1. ordered Mg0.4Cd0.6S0.6Se0.4 (R3m): r2SCAN atomic volume 25.7 Å³ per atom
2. Ca4La4IrRu (I4/mmm): PBEsol transverse elastic wave velocity in the polycrystal 1.971 km/s, Debye characteristic temperature from elastic data 200.4 K
3. BaFeAsO6 (P312), on the lattice of BaRuAsO6: r2SCAN lowest Γ-point phonon frequency excluding acoustic modes (imaginary reported as negative) 86.48 cm-1
4. SrAl2Te2Se2 (Pnc2): AM05 atomic volume 29.7 Å³ per atom
5. HfPd6Zn (P4/mmm), ε_biax = +1.5% in the (001) plane: HISS N(E) within ~0.2 eV of EF 0.385 states/eV per atom, strain energy Es 3.377 meV atom⁻¹, ⟨σ∥⟩ (tension positive) 2.482 GPa
6. B5N3PAs (Imm2), ε_biax = +1.5% in the (100) plane: B3PW91 calculated lowest direct band-gap energy E_dir 1.830 eV
7. BaCo2Sb2 (I4/mmm), on the lattice of BaRh2Sb2: PBEsol average nearest-neighbour interatomic distance 2.716 angstrom, Co-site bond length averaged over the 4 nearest neighbours 2.490 angstrom
8. AlB2 (P6/mmm): PBEsol N(E) within ~0.4 eV of EF 0.124 states/eV per atom, Hill-averaged shear modulus GH 123.7 GPa, polycrystalline Young's modulus (Hill) 304.5 GPa, stiffness matrix element C11 563.1 GPa, stiffness matrix element C12 97.83 GPa, stiffness matrix element C13 6.70 GPa [expt.: Young's modulus = 412 GPa]
9. CaBr2 (Fm-3m): HSE06 calculated E_gap 5.09 eV
10. LaMn2Sb2 (P-3m1): r2SCAN transverse elastic wave velocity in the polycrystal 2.210 km/s, Debye characteristic temperature from elastic data 244.9 K
11. HfWNb2C4 (Pmmm): r2SCAN N(E) within ~0.2 eV of EF 0.319 states/eV per atom
12. Sb2SSe2 (C2/m): LDA atomic volume 24.7 Å³ per atom
13. Re3C (P-6m2): r2SCAN+rVV10 N(E) within ~0.4 eV of EF 0.396 states/eV per atom
14. SbInO3 (Pna21): HSE06 calculated E_gap 3.58 eV
15. Ra2SrCaBr8 (C2/m), +2% uniaxial strain along [010]: r2SCAN (remark: without LO-TO splitting) maximum zone-center phonon frequency (no LO-TO splitting) 157 cm-1
16. ordered Ga0.75Al0.25Sb0.75As0.25 (Cm): HSE06 atomic volume 27.4 Å³ per atom